Simulation summary

crystal	symmetry	case	method	calculated bandgap energy [eV]
orthorhombic Cu2TiSeTe2	Cmc21, #36	-1.5% [010] uniaxial strain, lateral dimensions fixed	HSE06 hybrid DFT	0.00
tetragonal PtNiAl2	I-4m2, #119	-	HSE06 hybrid DFT	0.00
orthorhombic Ta12RhAuSb2	Pmm2, #25	biaxial ε∥ = +0.8%, (001) plane	HSE06 hybrid DFT	0.00
monoclinic C2H4O2SSe	Pc, #7	external pressure of 3 GPa	HSE06+D3(BJ)	4.09